Calculated properties

| Crystal | System | Functional | Remark | Bader charge on the adsorbate (net) [e] |
|---|---|---|---|---|
| Ru(CO)5 adsorbed on Ru(0001) already carrying 10.1 H adatoms per square nanometre | 1.59 nm² of surface per periodic cell | rev-vdW-DF2 | a ligand is bound by another atom than usual; an adsorbed state may be short-lived; it may split as it lands; the search may have missed a lower arrangement of the layer | -1.38 |